Calculated properties

Q: What does r²SCAN give for LiBa3RuIrO9 [P63mc]?
A: The d_NN(Ru–O) is 1.86 Å, the d_NN(Ir–O) is 1.88 Å, the d_NN(Li–O) is 2.10 Å and the d_NN(Ba–O) is 2.90 Å.

Task: estimate the r2SCAN+rVV10 result for CaZrSb [I4/mmm].
Answer: d_NN(Zr–Sb) 3.07 Å and d_NN(Ca–Sb) 3.18 Å

Q: What does r2SCAN+rVV10 give for Na8I3Br4 [C2/m]?
A: The d_NN(Na–Br) is 2.98 Å and the d_NN(Na–I) is 3.06 Å.

Task: estimate the r²SCAN result for LaYInSn [Amm2].
Answer: d_NN(In–Sn) 2.94 Å, d_NN(La–Sn) 3.25 Å and d_NN(Y–Sn) 3.27 Å

Q: What does r²SCAN give for CsCl-type MgRh?
A: The d_NN(Mg–Rh) is 2.68 Å.

Task: estimate the r2SCAN+U result for MgNiO2 [P4/mmm].
Answer: d_NN(Mg–O) 2.09 Å and d_NN(Ni–O) 2.09 Å

Task: estimate the r2SCAN+U result for Er3Fe5O12 garnet.
Answer: d_NN(Fe–O) 1.87 Å and d_NN(Er–O) 2.34 Å

Q: What does r²SCAN give for NpRhIr2B2 [Cmmm]?
A: The d_NN(Ir–B) is 2.21 Å, the d_NN(Rh–B) is 2.21 Å and the distance between nearest neptunium atoms is 3.07 Å.

Q: What does r²SCAN give for La2TiRh4Si3 [P-4m2]?
A: The d_NN(Rh–Si) is 2.42 Å, the d_NN(Ti–Rh) is 2.52 Å and the d_NN(La–Rh) is 3.17 Å.

Task: estimate the r2SCAN+rVV10 result for C15H8N2OS [P21].
Answer: d_NN(C–H) 1.08 Å, d_NN(C–N) 1.16 Å, d_NN(C–O) 1.23 Å, distance between nearest carbon atoms 1.38 Å and d_NN(C–S) 1.72 Å

Q: What does r2SCAN+rVV10 give for KTlHg2Cl6 [C2/c]?
A: The d_NN(Hg–Cl) is 2.38 Å, the d_NN(K–Cl) is 3.10 Å and the d_NN(Tl–Cl) is 3.10 Å.

Q: What does r2SCAN+rVV10 give for Ag2I2Cl5 [C2/m]?
A: The d_NN(I–Cl) is 2.42 Å and the d_NN(Ag–Cl) is 2.53 Å.

Q: What does r²SCAN give for Ni15Zn4Sb [P4/mmm]?
A: The d_NN(Ni–Zn) is 2.48 Å, the distance between nearest nickel atoms is 2.49 Å and the d_NN(Ni–Sb) is 2.54 Å.

Q: What does r²SCAN give for MgCu5 [C2/m]?
A: The distance between nearest copper atoms is 2.51 Å and the d_NN(Mg–Cu) is 2.60 Å.

Task: estimate the r²SCAN result for NaC2N3 [P21/c].
Answer: d_NN(C–N) 1.17 Å and d_NN(Na–N) 2.38 Å

Q: What does r²SCAN give for Ca4AlTi3Si4O19F [P-1]?
A: The d_NN(Si–O) is 1.63 Å, the d_NN(Al–F) is 1.84 Å, the d_NN(Ti–O) is 1.85 Å, the d_NN(Ca–O) is 2.25 Å and the d_NN(Ca–F) is 2.29 Å.

Q: What does r²SCAN give for Hf3Sn [Pm-3m]?
A: The distance between nearest hafnium atoms is 3.12 Å and the d_NN(Hf–Sn) is 3.12 Å.

Q: What does r2SCAN+rVV10 give for AgNp2I8 [C2/m]?
A: The d_NN(Ag–I) is 2.86 Å and the d_NN(Np–I) is 3.13 Å.

Q: What does r²SCAN give for Y2MgAl [Fm-3m]?
A: The d_NN(Y–Al) is 3.19 Å and the d_NN(Y–Mg) is 3.19 Å.

Task: estimate the r²SCAN result for Na2Te2O7 [Imma].
Answer: d_NN(Te–O) 1.83 Å and d_NN(Na–O) 2.26 Å

Q: What does r2SCAN+U give for NiFe3Sb2(PO4)6 [R3]?
A: The d_NN(P–O) is 1.49 Å, the d_NN(Fe–O) is 1.88 Å, the d_NN(Ni–O) is 1.97 Å and the d_NN(Sb–O) is 2.14 Å.

Q: What does r²SCAN give for HfRuAl [P-62m]?
A: The d_NN(Ru–Al) is 2.55 Å and the d_NN(Hf–Ru) is 2.77 Å.

Task: estimate the r²SCAN result for Sc4V2Al3C3 [C2/c].
Answer: d_NN(V–C) 1.99 Å, d_NN(Sc–C) 2.26 Å and distance between nearest aluminum atoms 2.66 Å

Q: What does r2SCAN+U give for Sr2MnNbO6 [I4/m]?
A: The d_NN(Mn–O) is 1.89 Å, the d_NN(Nb–O) is 1.97 Å and the d_NN(Sr–O) is 2.61 Å.